Relaxed structures from a DFT study of Ni on Al's site at the threading edge (a-type) dislocation in AlN (P63mc)

They can include metastable forms and reference structures, such as a clean host or a free molecule. Learned potentials proposed many of the starting structures, and made any amorphous part.

The defect in the dipole's cell (Al339N340Ni, charge +1), relaxed in r2SCAN:
680
Lattice="26.4386 0 -0.0002 1.6211 26.9622 -0.0001 0 0 9.9566" pbc="T T T"
Al 25.121 16.275 0
Al 21.112 19.193 0.017
Al 26.293 19.26 0.022
Al 23.78 21.795 0.028
N 23.697 18.909 1.583
N 9.005 9.057 1.82
N 22.264 16.27 1.849
N 18.877 0.225 1.904
N 22.147 0.169 1.904
N 25.427 0.223 1.904
N 2.316 0.379 1.901
N 15.571 0.386 1.902
N 5.651 0.558 1.901
N 8.956 0.649 1.902
N 12.253 0.57 1.902
N 20.541 2.838 1.897
N 23.776 2.829 1.897
N 0.6 2.904 1.898
N 17.292 2.93 1.898
N 3.915 3.062 1.899
N 13.994 3.097 1.9
N 7.281 3.276 1.901
N 10.638 3.301 1.903
N 18.99 5.542 1.893
N 22.172 5.486 1.891
N 25.359 5.508 1.892
N 2.14 5.613 1.896
N 15.783 5.67 1.898
N 5.431 5.821 1.904
N 12.498 5.885 1.906
N 8.99 6.241 1.93
N 20.663 8.205 1.882
N 23.727 8.177 1.881
N 26.785 8.249 1.881
N 17.625 8.322 1.883
N 3.352 8.423 1.879
N 14.645 8.508 1.879
N 6.236 8.709 1.857
N 11.784 8.783 1.854
N 22.212 10.889 1.872
N 25.2 10.913 1.872
N 19.24 10.998 1.875
N 1.715 11.077 1.874
N 16.304 11.192 1.878
N 4.617 11.337 1.871
N 13.402 11.417 1.87
N 7.506 11.607 1.857
N 10.501 11.634 1.856
N 23.702 13.574 1.861
N 20.763 13.658 1.864
N 26.632 13.72 1.867
N 17.857 13.881 1.877
N 3.088 13.991 1.877
N 14.939 14.086 1.876
N 6.01 14.221 1.871
N 9.005 14.313 1.868
N 12.004 14.264 1.87
N 25.136 16.315 1.858
N 1.554 16.646 1.879
N 19.407 16.561 1.874
N 16.485 16.765 1.88
N 4.491 16.861 1.879
N 13.526 16.92 1.878
N 7.489 16.978 1.877
N 10.517 16.996 1.876
N 21.047 19.242 1.889
N 26.363 19.296 1.892
N 18.142 19.424 1.878
N 2.86 19.488 1.88
N 5.901 19.616 1.884
N 15.136 19.566 1.883
N 8.986 19.673 1.884
N 12.074 19.654 1.884
N 23.765 21.744 1.945
N 20.276 21.948 1.905
N 27.247 21.991 1.907
N 16.976 22.137 1.9
N 4.113 22.175 1.9
N 7.349 22.288 1.894
N 10.554 22.32 1.893
N 13.752 22.267 1.895
N 22.105 24.475 1.914
N 25.421 24.486 1.914
N 18.77 24.646 1.905
N 2.336 24.667 1.905
N 5.659 24.841 1.9
N 15.463 24.83 1.9
N 8.939 24.945 1.898
N 12.195 24.942 1.899
Al 22.297 18.016 2.415
Al 25.116 18.067 2.421
Al 18.899 2.037 2.477
Al 22.155 1.98 2.478
Al 25.419 2.031 2.478
Al 2.286 2.178 2.478
Al 15.61 2.191 2.477
Al 5.627 2.363 2.478
Al 12.285 2.381 2.477
Al 8.963 2.467 2.477
Al 20.568 4.639 2.477
Al 23.769 4.628 2.477
Al 0.552 4.701 2.478
Al 17.358 4.731 2.478
Al 3.822 4.853 2.48
Al 14.1 4.893 2.48
Al 7.17 5.064 2.504
Al 10.737 5.102 2.495
Al 19.105 7.339 2.479
Al 22.187 7.281 2.478
Al 25.28 7.302 2.479
Al 1.915 7.405 2.482
Al 16.059 7.465 2.481
Al 4.923 7.59 2.484
Al 13.082 7.651 2.483
Al 7.767 7.901 2.486
Al 10.279 7.952 2.494
Al 20.695 9.994 2.477
Al 23.714 9.963 2.477
Al 26.726 10.037 2.478
Al 17.71 10.119 2.478
Al 3.251 10.217 2.477
Al 14.772 10.308 2.476
Al 6.153 10.49 2.472
Al 11.877 10.556 2.473
Al 9.011 10.756 2.47
Al 22.211 12.66 2.473
Al 25.205 12.685 2.474
Al 19.248 12.783 2.475
Al 1.718 12.862 2.475
Al 16.33 12.991 2.475
Al 4.622 13.125 2.474
Al 13.416 13.203 2.474
Al 7.531 13.359 2.476
Al 10.494 13.384 2.476
Al 23.711 15.32 2.477
Al 20.754 15.422 2.473
Al 26.658 15.485 2.476
Al 17.875 15.677 2.476
Al 3.095 15.782 2.477
Al 14.955 15.879 2.476
Al 6.024 15.995 2.478
Al 12.002 16.038 2.477
Al 9.008 16.083 2.477
Al 1.472 18.435 2.486
Al 19.512 18.351 2.48
Al 4.423 18.646 2.478
Al 16.586 18.558 2.476
Al 13.578 18.705 2.476
Al 7.46 18.759 2.476
Al 10.525 18.777 2.476
Al 21.845 20.937 2.461
Al 25.666 21.005 2.468
Al 18.536 21.187 2.469
Al 2.538 21.253 2.473
Al 15.316 21.348 2.473
Al 5.77 21.396 2.475
Al 12.135 21.44 2.474
Al 8.961 21.457 2.475
Al 23.762 23.604 2.479
Al 20.389 23.747 2.477
Al 27.147 23.785 2.479
Al 17.067 23.929 2.476
Al 4.042 23.963 2.477
Al 7.323 24.079 2.476
Al 10.565 24.112 2.476
Al 13.801 24.06 2.476
Al 22.124 26.306 2.478
Al 25.414 26.315 2.478
Al 2.306 26.468 2.478
Al 18.81 26.453 2.478
Al 5.639 26.639 2.477
Al 15.496 26.632 2.476
Al 8.94 26.747 2.476
Al 12.21 26.746 2.475
N 7.734 7.819 4.342
N 10.307 7.85 4.343
N 9.014 10.727 4.328
N 23.715 15.314 4.345
N 20.746 15.405 4.349
N 22.297 17.99 4.279
N 25.095 18.066 4.291
N 22.156 1.997 4.388
N 18.898 2.055 4.388
N 25.421 2.054 4.388
N 2.288 2.206 4.388
N 15.61 2.212 4.389
N 5.633 2.392 4.392
N 12.283 2.405 4.393
N 8.963 2.49 4.393
N 23.769 4.641 4.381
N 0.548 4.718 4.382
N 17.364 4.743 4.383
N 20.57 4.65 4.381
N 3.818 4.876 4.386
N 14.107 4.91 4.388
N 7.194 5.103 4.393
N 10.729 5.128 4.395
N 19.112 7.335 4.371
N 22.188 7.283 4.371
N 25.276 7.304 4.371
N 1.901 7.4 4.369
N 16.077 7.453 4.37
N 4.893 7.568 4.363
N 13.117 7.622 4.363
N 20.693 9.986 4.365
N 23.715 9.96 4.364
N 26.73 10.029 4.364
N 17.707 10.103 4.366
N 3.257 10.201 4.364
N 14.77 10.286 4.366
N 6.159 10.464 4.355
N 11.876 10.525 4.353
N 22.209 12.653 4.357
N 25.213 12.678 4.358
N 1.732 12.848 4.363
N 19.237 12.766 4.361
N 16.319 12.969 4.366
N 4.636 13.105 4.363
N 13.406 13.182 4.362
N 7.541 13.34 4.352
N 10.489 13.365 4.352
N 26.665 15.478 4.355
N 17.867 15.655 4.365
N 3.104 15.763 4.366
N 14.948 15.861 4.368
N 6.031 15.982 4.364
N 11.996 16.026 4.364
N 9.009 16.073 4.362
N 19.518 18.322 4.361
N 1.457 18.416 4.371
N 16.594 18.546 4.374
N 4.415 18.639 4.374
N 13.581 18.7 4.373
N 7.457 18.757 4.373
N 10.525 18.775 4.372
N 21.92 20.904 4.415
N 25.614 20.997 4.413
N 18.57 21.189 4.399
N 2.513 21.262 4.397
N 5.759 21.408 4.387
N 12.14 21.449 4.383
N 15.331 21.355 4.388
N 8.958 21.468 4.382
N 23.767 23.63 4.401
N 20.399 23.755 4.398
N 27.142 23.803 4.398
N 17.073 23.947 4.392
N 4.038 23.987 4.391
N 7.322 24.1 4.387
N 10.566 24.13 4.386
N 13.803 24.078 4.388
N 22.122 26.324 4.396
N 25.418 26.337 4.395
N 2.307 26.495 4.392
N 18.811 26.473 4.393
N 5.641 26.667 4.391
N 15.495 26.655 4.391
N 8.942 26.771 4.389
N 12.21 26.768 4.389
Al 5.423 5.831 4.941
Al 12.514 5.891 4.938
Al 9.001 6.299 4.862
Al 9.009 8.997 4.94
Al 22.252 16.247 4.946
Al 25.146 16.303 4.95
Al 22.148 0.199 4.968
Al 18.871 0.257 4.967
Al 25.436 0.26 4.967
Al 2.323 0.414 4.966
Al 15.565 0.416 4.966
Al 5.656 0.587 4.964
Al 12.25 0.595 4.963
Al 8.957 0.672 4.962
Al 0.603 2.933 4.963
Al 20.54 2.86 4.965
Al 23.778 2.853 4.965
Al 17.29 2.954 4.963
Al 3.917 3.092 4.961
Al 13.993 3.122 4.96
Al 7.283 3.308 4.954
Al 10.638 3.325 4.954
Al 22.173 5.497 4.962
Al 25.357 5.521 4.961
Al 2.134 5.626 4.957
Al 18.995 5.551 4.961
Al 15.794 5.678 4.956
Al 20.663 8.2 4.964
Al 23.727 8.175 4.964
Al 26.783 8.243 4.964
Al 17.628 8.311 4.964
Al 3.348 8.408 4.964
Al 14.652 8.488 4.964
Al 6.241 8.676 4.955
Al 11.779 8.742 4.955
Al 22.209 10.876 4.965
Al 25.206 10.9 4.965
Al 19.23 10.979 4.965
Al 1.728 11.058 4.965
Al 16.293 11.168 4.964
Al 4.634 11.311 4.962
Al 13.39 11.39 4.962
Al 7.522 11.576 4.96
Al 10.493 11.604 4.96
Al 20.75 13.633 4.965
Al 23.705 13.555 4.965
Al 26.648 13.698 4.967
Al 17.839 13.852 4.964
Al 3.111 13.963 4.965
Al 14.923 14.061 4.965
Al 6.03 14.198 4.965
Al 11.992 14.243 4.964
Al 9.008 14.295 4.963
Al 19.389 16.526 4.966
Al 1.575 16.616 4.97
Al 16.474 16.741 4.968
Al 4.505 16.843 4.97
Al 13.518 16.904 4.968
Al 7.496 16.967 4.968
Al 10.515 16.986 4.967
Al 21.056 19.181 4.95
Al 26.341 19.257 4.961
Al 18.151 19.403 4.979
Al 2.852 19.476 4.981
Al 5.899 19.614 4.973
Al 15.139 19.558 4.972
Al 8.986 19.674 4.969
Al 12.075 19.653 4.97
Al 23.796 21.834 4.998
Al 20.278 21.968 4.993
Al 27.254 22.021 4.988
Al 4.115 22.197 4.974
Al 16.978 22.153 4.973
Al 7.35 22.305 4.969
Al 10.554 22.333 4.968
Al 13.753 22.28 4.969
Al 22.101 24.515 4.974
Al 25.433 24.533 4.974
Al 2.345 24.703 4.972
Al 18.764 24.675 4.972
Al 5.665 24.87 4.969
Al 15.459 24.854 4.968
Al 8.942 24.967 4.966
Al 12.193 24.963 4.966
Al 23.668 18.838 5.053
N 6.236 8.709 6.835
N 11.784 8.783 6.833
N 9.005 9.057 6.798
N 4.617 11.337 6.85
N 13.402 11.416 6.849
N 7.506 11.607 6.835
N 10.501 11.634 6.834
N 23.702 13.58 6.838
N 20.762 13.658 6.845
N 26.63 13.725 6.848
N 6.011 14.221 6.849
N 9.005 14.313 6.847
N 12.003 14.264 6.849
N 22.256 16.279 6.812
N 25.134 16.34 6.82
N 23.665 19.016 6.833
N 21.022 19.214 6.826
N 26.363 19.28 6.841
N 18.877 0.227 6.882
N 22.147 0.171 6.882
N 25.429 0.226 6.882
N 2.316 0.379 6.88
N 15.572 0.385 6.88
N 5.651 0.558 6.88
N 8.956 0.649 6.881
N 12.254 0.57 6.88
N 20.541 2.839 6.875
N 23.776 2.83 6.875
N 0.601 2.905 6.876
N 17.291 2.931 6.877
N 3.915 3.062 6.877
N 13.994 3.097 6.878
N 7.281 3.276 6.88
N 10.638 3.3 6.881
N 18.99 5.542 6.871
N 22.172 5.486 6.869
N 25.359 5.508 6.87
N 2.141 5.614 6.875
N 15.783 5.67 6.877
N 5.431 5.821 6.882
N 12.498 5.884 6.885
N 8.99 6.241 6.908
N 20.663 8.206 6.86
N 23.727 8.178 6.86
N 26.784 8.25 6.86
N 17.625 8.322 6.861
N 3.351 8.423 6.857
N 14.644 8.507 6.857
N 22.212 10.89 6.85
N 25.199 10.915 6.85
N 19.239 10.998 6.854
N 1.714 11.079 6.853
N 16.304 11.191 6.856
N 17.855 13.879 6.855
N 3.089 13.99 6.855
N 14.938 14.086 6.854
N 1.557 16.643 6.858
N 19.4 16.555 6.854
N 16.483 16.763 6.858
N 4.491 16.861 6.857
N 13.525 16.92 6.856
N 7.489 16.978 6.855
N 10.516 16.996 6.855
N 18.132 19.422 6.865
N 2.86 19.487 6.867
N 5.9 19.615 6.864
N 15.133 19.566 6.863
N 8.985 19.672 6.863
N 12.073 19.654 6.863
N 23.783 21.796 6.896
N 20.301 21.93 6.897
N 27.237 21.985 6.894
N 16.981 22.135 6.879
N 4.111 22.174 6.878
N 7.348 22.288 6.873
N 10.554 22.32 6.871
N 13.753 22.267 6.873
N 22.107 24.483 6.892
N 25.424 24.497 6.893
N 18.775 24.641 6.885
N 2.334 24.665 6.884
N 5.659 24.84 6.879
N 15.465 24.828 6.879
N 8.939 24.945 6.877
N 12.195 24.942 6.877
Al 9.011 10.756 7.449
Al 23.71 15.332 7.438
Al 20.757 15.424 7.446
Al 26.648 15.497 7.448
Al 22.286 18.019 7.407
Al 25.091 18.089 7.419
Al 19.511 18.348 7.449
Al 21.932 20.868 7.389
Al 25.622 20.979 7.416
Al 18.55 21.183 7.444
Al 18.898 2.038 7.456
Al 22.155 1.982 7.456
Al 25.42 2.033 7.456
Al 2.286 2.178 7.456
Al 15.611 2.19 7.456
Al 5.627 2.363 7.456
Al 12.286 2.381 7.455
Al 8.963 2.467 7.455
Al 20.568 4.639 7.456
Al 23.769 4.628 7.456
Al 0.552 4.701 7.456
Al 17.358 4.731 7.456
Al 3.822 4.854 7.459
Al 14.1 4.893 7.458
Al 7.17 5.064 7.482
Al 10.737 5.102 7.474
Al 19.105 7.339 7.458
Al 22.187 7.281 7.456
Al 25.28 7.302 7.457
Al 1.915 7.405 7.46
Al 16.059 7.465 7.46
Al 4.922 7.59 7.462
Al 13.082 7.651 7.461
Al 7.767 7.901 7.464
Al 10.278 7.952 7.472
Al 20.695 9.994 7.455
Al 23.714 9.964 7.454
Al 26.725 10.039 7.455
Al 17.71 10.119 7.456
Al 3.251 10.218 7.455
Al 14.772 10.308 7.454
Al 6.153 10.49 7.45
Al 11.877 10.555 7.451
Al 22.212 12.662 7.45
Al 25.204 12.688 7.451
Al 19.247 12.783 7.453
Al 1.717 12.865 7.453
Al 16.329 12.99 7.453
Al 4.622 13.125 7.452
Al 13.416 13.203 7.452
Al 7.531 13.359 7.454
Al 10.493 13.384 7.454
Al 17.872 15.674 7.454
Al 3.094 15.781 7.456
Al 14.954 15.878 7.454
Al 6.023 15.995 7.456
Al 12.001 16.038 7.455
Al 9.008 16.083 7.455
Al 1.459 18.435 7.453
Al 4.421 18.644 7.458
Al 16.582 18.556 7.456
Al 13.577 18.705 7.455
Al 7.46 18.758 7.455
Al 10.525 18.777 7.455
Al 2.531 21.252 7.451
Al 15.319 21.348 7.451
Al 5.768 21.396 7.453
Al 12.136 21.44 7.453
Al 8.96 21.457 7.453
Al 23.766 23.614 7.459
Al 20.401 23.734 7.454
Al 27.141 23.781 7.457
Al 17.07 23.927 7.455
Al 4.041 23.962 7.456
Al 7.323 24.079 7.455
Al 10.565 24.112 7.454
Al 13.802 24.06 7.454
Al 22.123 26.309 7.457
Al 25.416 26.319 7.458
Al 18.813 26.45 7.455
Al 2.305 26.467 7.456
Al 5.638 26.638 7.455
Al 15.497 26.631 7.454
Al 8.94 26.747 7.454
Al 12.21 26.746 7.454
N 19.111 7.335 9.349
N 22.188 7.282 9.349
N 25.276 7.303 9.349
N 1.902 7.4 9.347
N 16.077 7.453 9.348
N 4.893 7.568 9.341
N 13.117 7.622 9.341
N 7.733 7.819 9.32
N 10.308 7.85 9.321
N 20.692 9.985 9.343
N 23.715 9.958 9.342
N 26.731 10.028 9.342
N 17.707 10.104 9.345
N 3.257 10.201 9.343
N 14.77 10.287 9.344
N 6.158 10.464 9.333
N 11.876 10.525 9.331
N 9.014 10.727 9.307
N 22.208 12.648 9.334
N 25.215 12.672 9.335
N 1.731 12.849 9.34
N 19.239 12.769 9.339
N 16.321 12.971 9.344
N 4.635 13.107 9.341
N 13.406 13.182 9.341
N 7.54 13.34 9.331
N 10.489 13.366 9.33
N 23.716 15.292 9.314
N 20.764 15.414 9.327
N 26.65 15.483 9.332
N 17.877 15.658 9.345
N 3.095 15.766 9.346
N 14.953 15.862 9.346
N 6.027 15.983 9.343
N 11.998 16.026 9.342
N 9.008 16.073 9.341
N 22.326 17.964 9.29
N 25.062 18.023 9.311
N 19.575 18.325 9.344
N 1.405 18.415 9.349
N 22.156 1.996 9.367
N 18.899 2.054 9.367
N 25.42 2.052 9.366
N 2.287 2.205 9.367
N 15.61 2.212 9.367
N 5.632 2.391 9.37
N 12.283 2.404 9.371
N 8.963 2.49 9.371
N 20.57 4.649 9.359
N 23.769 4.641 9.359
N 0.548 4.718 9.36
N 17.364 4.742 9.361
N 3.818 4.875 9.365
N 14.107 4.91 9.366
N 7.193 5.103 9.371
N 10.729 5.128 9.373
N 16.613 18.543 9.354
N 4.398 18.637 9.354
N 13.587 18.699 9.352
N 7.452 18.757 9.352
N 10.525 18.775 9.351
N 21.951 20.875 9.379
N 25.588 20.972 9.384
N 18.573 21.187 9.374
N 2.509 21.259 9.374
N 5.756 21.406 9.365
N 12.141 21.448 9.361
N 15.333 21.353 9.365
N 8.958 21.467 9.36
N 23.765 23.609 9.394
N 20.403 23.75 9.375
N 27.137 23.797 9.376
N 17.075 23.945 9.37
N 4.037 23.984 9.37
N 7.322 24.099 9.366
N 10.566 24.129 9.364
N 13.804 24.077 9.366
N 22.123 26.32 9.375
N 25.416 26.332 9.375
N 2.306 26.493 9.37
N 18.812 26.472 9.37
N 5.641 26.666 9.369
N 15.496 26.655 9.369
N 8.942 26.771 9.368
N 12.21 26.767 9.368
Ni 23.67 19.117 9.724
Al 9.001 6.299 9.841
Al 22.148 0.197 9.947
Al 18.872 0.255 9.945
Al 25.434 0.257 9.946
Al 2.322 0.413 9.944
Al 15.566 0.415 9.944
Al 5.656 0.587 9.942
Al 12.25 0.595 9.941
Al 8.957 0.671 9.94
Al 0.603 2.932 9.942
Al 20.54 2.859 9.943
Al 23.778 2.852 9.943
Al 17.29 2.953 9.941
Al 3.917 3.092 9.939
Al 13.993 3.122 9.938
Al 7.283 3.308 9.932
Al 10.638 3.325 9.932
Al 22.172 5.496 9.941
Al 25.357 5.52 9.94
Al 2.134 5.626 9.935
Al 18.995 5.551 9.939
Al 15.794 5.678 9.934
Al 5.423 5.83 9.919
Al 12.515 5.891 9.916
Al 20.663 8.2 9.942
Al 23.727 8.174 9.942
Al 26.784 8.242 9.942
Al 17.628 8.312 9.942
Al 3.348 8.408 9.942
Al 14.652 8.488 9.942
Al 6.241 8.676 9.933
Al 11.78 8.742 9.933
Al 9.009 8.997 9.919
Al 22.208 10.872 9.943
Al 25.207 10.896 9.943
Al 19.231 10.98 9.943
Al 1.728 11.058 9.943
Al 16.294 11.168 9.942
Al 4.633 11.312 9.94
Al 13.39 11.39 9.941
Al 7.522 11.576 9.938
Al 10.493 11.604 9.938
Al 23.706 13.541 9.942
Al 20.755 13.634 9.941
Al 26.646 13.697 9.941
Al 17.841 13.854 9.943
Al 3.109 13.964 9.943
Al 14.924 14.061 9.943
Al 6.029 14.198 9.943
Al 11.992 14.243 9.943
Al 9.008 14.295 9.941
Al 19.404 16.526 9.944
Al 1.561 16.614 9.947
Al 16.48 16.74 9.947
Al 4.499 16.841 9.949
Al 13.52 16.904 9.947
Al 7.494 16.966 9.946
Al 10.515 16.985 9.945
Al 5.891 19.612 9.95
Al 15.149 19.557 9.95
Al 8.984 19.673 9.947
Al 12.077 19.652 9.948
Al 20.273 21.963 9.948
Al 16.978 22.151 9.949
Al 7.349 22.303 9.947
Al 10.554 22.332 9.946
Al 13.754 22.279 9.947
Al 2.344 24.7 9.949
Al 18.765 24.674 9.948
Al 5.665 24.869 9.947
Al 15.459 24.853 9.946
Al 8.942 24.967 9.945
Al 12.193 24.962 9.944
Al 22.282 16.226 9.952
Al 18.177 19.401 9.95
Al 2.829 19.472 9.953
Al 27.253 22.014 9.955
Al 4.113 22.194 9.951
Al 22.103 24.509 9.952
Al 25.429 24.524 9.952
